First-principles data

compound  method  remark  reaction enthalpy at 298 K [kJ/mol]  reaction entropy at 298 K and 1 bar [J/(mol K)]
gas-phase reaction In(NMe2)3 + H2S → In(NMe2)2(SH) + HNMe2  PBE0-D3(BJ)  not checked against measurements  -94.1  35